Within PET-MAD-S 1.6 (machine-learned potential), trigonal ZnSiN2 in P3m1 (remark: without LO-TO splitting) is found to have a maximum zone-center phonon frequency (no LO-TO splitting) of 1020 cm^-1.
Within PBEsol, orthorhombic Rb2Pd3Se4 in Fddd (+2% uniaxial deformation along [010], cell otherwise fixed) is found to have a calculated band gap of 0.9 eV.
CdZn3SeSTe2 in Cm was studied in PBE, where its cell length a equals 8.529 angstrom, its lattice parameter b equals 8.470 angstrom, its unit-cell edge length c equals 5.983 angstrom, its density equals 5.185 g/cc, its mean nearest-neighbour (NN) spacing equals 2.513 angstrom and its angle β between the conventional lattice vectors a and c equals 90.18 deg.
Within PBEsol, cubic MnAg2Sn in Fm-3m is found to have a lowest optical phonon frequency at Γ (imaginary shown as negative) of 103.4 cm^-1.
Within r2SCAN, hexagonal NaSnP in P6_3mc is found to have a formation energy of -0.4 eV per atom.
LaAl4 in I4/mmm was studied in PBEsol, where its lowest optical phonon frequency at Γ (imaginary shown as negative) equals 117.1 cm^-1.
cubic Cs2KYCl6 in Fm-3m was studied in HSE06@PBE, where its calculated band gap equals 6.6 eV.
Within PBE+D3(BJ), monoclinic BiSb3Se2Te4 in Cm (+1.5% uniaxial deformation along [010]) is found to have a d_max from Sb to its first coordination shell of 3.127 angstrom and an avg. transverse strain εT of -0.501 %.
tetragonal GaSb in P4/mmm (fixed AlSb cell) was studied in RPBE, where its density of states N(E) averaged over approximately EF ± 0.2 eV equals 0.533 states/eV per atom and its ⟨vF⟩ equals 12.54 10⁵ m/s.
Within r2SCAN, orthorhombic MnNbO4 in Cmmm (remark: not the ground state) is found to have a calculated band gap of 0.3 eV.
tetragonal Sr2ZnN2 in I4/mmm (under biaxial strain of +2% in the (100) plane, other dimensions fixed) was studied in GLLB-SC, where its conduction-band effective mass equals 0.40 mₑ.
hexagonal BaHgPbSe3 in P-6 was studied in PBE, where its V/N equals 43 Å³/atom.